Calculated properties

We ran PBE on monoclinic Ge1 O6 Si2 in C2 (+0.8% biaxial strain in the (100) plane) (remark: doubtful) and found that its directionally averaged hole effective mass (harmonic mean) is 3.392 m₀. When rhombohedral Hg2 Se1 Te1 in R3m is calculated with PBE0 (remark: doubtful: the k-mesh, or the interpolation on it, may be too coarse), the calculated smallest valence-to-conduction band gap at the same k-point is 0.442 eV. When trigonal Bi2 Li3 P1 S6 in P$\bar{3}$m1 is calculated with SevenNet-l3i5 (machine-learned potential), the elastic constant C$_{11}$ is 82.10 GPa, the elastic constant C$_{12}$ is 40.31 GPa, the elastic constant C$_{13}$ is 24.18 GPa, the elastic constant C$_{33}$ is 61.03 GPa and the elastic constant C$_{44}$ is -5.98 GPa. We ran SevenNet-l3i5 (machine-learned potential) on trigonal Au1 B2 C2 Li1 in P$\bar{3}$m1 and found that its frequency of the lowest Γ-point optical mode (negative values denote imaginary frequencies) is 22.72 cm^-1. We ran r2SCAN on HfTi2Mo3N6 in P3m1 (-0.8% biaxial strain in the (0001) plane) and found that its unit-cell parameter a is 2.886 Å, its unit-cell parameter c is 16.80 Å, its density ρ is 8.852 g/cm^3, its average nearest-neighbour interatomic distance is 2.158 Å, its shortest Ti–X distance (X in the first shell) is 2.105 Å and its largest Ti–ligand distance in the first coordination shell is 2.137 Å. When tetragonal C2 Cd2 Ni5 V1 in P4/mbm is calculated with PBE, the unit-cell parameter a is 9.341 Å and the unit-cell parameter c is 2.705 Å. When orthorhombic Al1 As1 Bi1 In1 in Pmm2 is calculated with SCAN (remark: doubtful: it includes the strain energy of another functional's geometry), the formation enthalpy is -0.17 eV/atom. We ran PET-OMat-S (machine-learned potential) on tetragonal Co2 Fe2 N1 in P4/mmm (-3.6% biaxial strain in the (001) plane) and found that its atomic volume is 10.1 Å³ per atom.